DFT results

crystal  space group  case  functional  result  experiment
Sc2InN3  I4/mmm  C substituting for N (next to 4 In and 2 Sc), 1 in 15  DFT-PBE  lattice constant a 3.230 Å; lattice constant c 13.99 Å; mean distance from the doped site to its 6 nearest neighbours 2.304 Å; change in volume per atom 0.757 %  -
LiI (lithium iodide)  P6₃mc  Te dopant on an I site (Te(I)), 1 in every 18 substituted  DFT-PBE  lattice constant a 4.602 Å; lattice constant c 7.345 Å; mean distance from the doped site to its 4 nearest neighbours 2.878 Å; change in volume per atom 0.259 %  -
AuYS₂  P3m1  -  DFT-PBE  lattice constant a 4.464 Å; lattice constant c 5.720 Å; density 5.888 g/cm³; mean distance to the nearest neighbour 2.581 Å; shortest distance between two atoms 2.545 Å  -
wurtzite MgTe  P63mc  -  DFT-PBEsol  lattice constant a 4.562 Å; lattice constant c 7.414 Å; density 3.775 g/cm³; mean distance to the nearest neighbour 2.788 Å; shortest distance between two atoms 2.788 Å  a = 4.529 Å (wurtzite), density 3.86 g/cm³ (hexagonal)
AcCl3  P63/m  Sr substituting for Ac, 16.7% Sr  DFT-r2SCAN  lattice constant a 7.718 Å; lattice constant c 4.549 Å; mean distance from the doped site to its 9 nearest neighbours 3.062 Å; change in volume per atom -0.196 %  -
K₄Sb₂O₅  Amm2  -  DFT-PBE  lattice constant a 6.451 Å; lattice constant b 3.992 Å; lattice constant c 18.70 Å; density 3.310 g/cm³; mean distance to the nearest neighbour 2.251 Å; mean distance from Sb to its 2 nearest neighbours 1.945 Å  -
InGaP2  R3m  Sn substituting for In (site 1 of 2), 1 in 8  DFT-PBEsol  lattice constant a 4.011 Å; lattice constant c 39.45 Å; mean distance from the doped site to its 4 nearest neighbours 2.532 Å; change in volume per atom 0.844 %  -
Mg₂CdSnO₄  Pm  -  rev-vdW-DF2  lattice constant a 3.499 Å; lattice constant b 4.037 Å; lattice constant c 7.400 Å  -